First-principles data

Crystal; Space group; Case; measured; Functional; Remark; Surface formation energy [J/m²]
tantalum digermanide(001) surface; Fddd; 6.7 Å thick film; -; PBEsol; -; 1.9
Ti3Cu2Al; Pmmn; (010) surface, 4.2 Å film; -; LDA; -; 2.3
ordered HgS0.5Se0.5(11-20) surface; P3m1; 8.5 Å thick film; -; WC; doubtful: it includes the strain energy of another functional's geometry; 0.2
ZnMg2O3(001) surface; Immm; 13.6 Å thick film; -; PBE; -; 2.0
FeB; Cmcm; (001) surface, 8.9 Å film; -; PBEsol; -; 3.5
NbWSi4; C2/m; (100) surface, 4.0 Å film; -; rev-vdW-DF2; doubtful: it includes the strain energy of another functional's geometry; 2.3
1T-LiTiS2; P-3m1; (10-10) surface, 8.8 Å film; -; PBEsol; -; 0.7
zinc telluride(10-10) surface; P6422; 13.5 Å thick film; ZnTe (F-43m): surface energy = 0.56 J/m² ((110) face, fracture energy, fracture experiments); PBE; doubtful: it includes the strain energy of another functional's geometry; 0.3
ordered InP0.5Sb0.5(11-20) surface; R3m; 4.4 Å thick film; -; PBE; doubtful: it includes the strain energy of another functional's geometry; 0.3
In2BAs3(11-20) surface; P3m1; 4.0 Å thick film; -; PBEsol; -; 0.2
cubic double perovskite barium yttrium niobate(110) surface; -; 12.0 Å thick film; -; PBE; -; 1.2
Pb3SeTe2(10-10) surface; P-3m1; 7.8 Å thick film; -; PBEsol; -; 0.4
zinc-blende boron nitride(110) surface; -; 6.4 Å thick film; -; revTPSS; doubtful: it includes the strain energy of another functional's geometry; 2.9
Mg3Zn2O5; C2/m; (100) surface, 13.1 Å film; -; SevenNet-l3i5 (machine-learned potential); -; 2.2
GaZr2(100) surface; I4/mcm; 6.6 Å thick film; -; optB88-vdW; doubtful: it includes the strain energy of another functional's geometry; 2.2
ZnAgPt2(110) surface; P4/mmm; 6.1 Å thick film; -; r²SCAN; doubtful: it includes the strain energy of another functional's geometry; 1.7
hexagonal molybdenum monophosphide(11-20) surface; -; 8.0 Å thick film; -; RPBE; doubtful: it includes the strain energy of another functional's geometry; 2.2
Ni4WHf(100) surface; C2/m; 7.8 Å thick film; -; PBEsol; -; 2.6
MoPt2-type Ni2V(001) surface; -; 7.5 Å thick film; -; PBE; doubtful: it includes the strain energy of another functional's geometry; 2.9
Ga2CdPdSr(110) surface; P4/nmm; 4.4 Å thick film; -; PET-OMAD-S (machine-learned potential); -; 0.8
orthorhombic indium(II) sulfide(010) surface; Pnnm; 10.7 Å thick film; -; PBEsol; -; 0.8
alpha-quartz GeO2; P3221; (0001) surface, 5.7 Å film; -; WC; doubtful: it includes the strain energy of another functional's geometry; 1.8
VCrP2(010) surface; Imm2; 7.9 Å thick film; -; PBE; doubtful; 2.6
SnTaS2(11-20) surface; P63/mmc; 8.2 Å thick film; -; MACE-MPA-0 (machine-learned potential); -; 1.0
hafnium(IV) oxide(100) surface; P42/nmc; 21.6 Å thick film; -; rev-vdW-DF2; doubtful: it includes the strain energy of another functional's geometry; 1.4
IrRu(110) surface; P4/mmm; 11.4 Å thick film; -; PET-OMat-S (machine-learned potential); -; 3.1
ordered Ga0.5Al0.5As(010) surface; Cm; 8.0 Å thick film; -; r²SCAN; -; 0.7
LaCu2Ge2; I4/mmm; (100) surface, 8.4 Å film; -; PET-MAD-S 1.6 (machine-learned potential); -; 1.4
NiPtGe2(100) surface; Pmn21; 3.6 Å thick film; -; PET-OMat-S (machine-learned potential); -; 0.8
hcp Zn; P63/mmc; (10-10) surface, 11.4 Å film; Zn (P63/mmc): mean surface energy = 0.83 J/m² (solid-vapor, at the melting point); RPBE; doubtful: it includes the strain energy of another functional's geometry; 0.4
ordered NiGe0.5Si0.5(001) surface; P21/m; 17.0 Å thick film; -; PBEsol; -; 1.6
GaCu3(0001) surface; P63/mmc; 6.4 Å thick film; -; r²SCAN; doubtful: it includes the strain energy of another functional's geometry; 1.3